crystal, case, method, remark, result
gaseous B(NMe2), name: (dimethylamido)boron, binary-encounter-Bethe (BEB) theory on Hartree-Fock orbitals with an ωB97M-V threshold, this method missed its lab check, maximum total EI cross section 9.39 Å²
gaseous Al(OAc)3, name: tris(acetato)aluminium, binary-encounter-Bethe (BEB) theory on G0W0 levels//ωB97X-D3(BJ), this method missed its lab check, maximum total EI cross section 25.3 Å²
gaseous GaMe2(NHMe), name: dimethyl(methylamido)gallium, binary-encounter-Bethe (BEB) theory on Hartree-Fock orbitals with an ωB97M-V threshold, this method missed its lab check, maximum total EI cross section 14.3 Å²
gaseous ZrH2Cl, name: chlorodihydridozirconium, binary-encounter-Bethe (BEB) theory on G0W0 levels//ωB97X-D3(BJ), not checked against measurements; a structure keeps a stray imaginary mode, maximum total EI cross section 9.74 Å²; peak position of the electron-impact ionization cross section 63 eV
gaseous BBrI2, name: bromodiiodoborane, binary-encounter-Bethe (BEB) theory on Hartree-Fock orbitals with an ωB97M-V threshold, this method missed its lab check, maximum total EI cross section 15.6 Å²
gaseous SnF4(SMe2), name: (dimethyl sulfide)tetrafluorotin, binary-encounter-Bethe (BEB) theory on G0W0 levels//ωB97X-D3(BJ), this method missed its lab check, maximum total EI cross section 16.6 Å²
gaseous GaCl(OH)2, name: chlorodihydroxogallium, binary-encounter-Bethe (BEB) theory on Hartree-Fock orbitals with an ωB97M-V threshold, this method missed its lab check, maximum total EI cross section 8.81 Å²
gaseous CH2=C=CH2, name: allene, binary-encounter-Bethe (BEB) theory on G0W0 levels//ωB97X-D3(BJ), this method missed its lab check, maximum total EI cross section 7.50 Å²